* AgSSrTe2Y (space group Cmcm), T/K = 300: r2SCAN+rVV10 frequency below which phonons contribute 50% of κL 35 cm-1, frequency below which phonons contribute 90% of κL 102 cm-1
* magnesium hydrogen selenite (space group P21/c), T/K = 300: r2SCAN frequency below which phonons contribute 50% of κL 52 cm-1, frequency below which phonons contribute 90% of κL 197 cm-1
* Ba4AlSbO8 (space group Cmmm), at 300 K: r2SCAN frequency below which phonons contribute 50% of κL 53 cm-1, frequency below which phonons contribute 90% of κL 245 cm-1
* demicheleite-(I) (BiSI) (space group Pnma), at 300 K: r2SCAN+rVV10 frequency below which phonons contribute 50% of κL 34 cm-1, frequency below which phonons contribute 90% of κL 100 cm-1